Simulation summary

When the copper interstitial in tin(IV) sulfite (Sn(SO3)2) (#14) is calculated with HSE, the trap level E_t − E_v (2+/+) is 0.96 eV, the trap depth E_c − E_t (2+/+) is 3.42 eV, the trap level E_t − E_v (+/-) is 3.32 eV and the trap depth E_c − E_t (+/-) is 1.05 eV.

When HgCd2S3(100) (#36) (outermost layer CdS, subsurface HgS) is calculated with r2SCAN+rVV10, the Cd surface-atom displacement along the outward normal, referenced to the slab center is -0.48 Å and the S surface-atom displacement along the outward normal, referenced to the slab center is 0.18 Å.

We ran r²SCAN on the (001) surface of NiPt3Si4 (P21/m) (ending in Si over Pt, Pt, Si, Si and Ni) and found that its direction-averaged surface stress (tensile positive) is 2.6 N/m.

We ran r2SCAN with HSE06 band edges on the arsenic self-interstitial in BeGeAs2 (#122) and found that its number of unpaired electrons per defect of charge +1 is 0.00, its number of unpaired electrons per defect of charge 0 is 1 and its number of unpaired electrons per defect of charge -1 is 0.00.

When Ca2MgSb2(100) (#36) (outermost layer Ca2MgSb2, subsurface Ca2MgSb2) is calculated with r2SCAN+rVV10, the surface energy per unit area is 1.0 J m⁻².

We ran r2SCAN with HSE06 band edges on Al on In's site in InF3 (R-3c) and found that its emission bandwidth at 300 K for electron capture by a center of charge +1 is 0.88 eV.

We ran HSE on a niobium dopant on a zirconium site complexed with the fluorine interstitial in monoclinic zirconia (remark: Nb_Zr–F_i can rearrange into a lower defect; the host may rearrange around F_i(0); F_i can rearrange into a lower defect) and found that its binding energy E_b ((Nb_Zr–F_i)[+] formed from Nb_Zr[+] + F_i[0], positive means attraction) is -0.03 eV.

We ran r2SCAN+rVV10 on K2PdAs2(100) (#63) (outermost layer As, subsurface K2Pd, from the bulk band edges) and found that its ionization energy is 3.2 eV.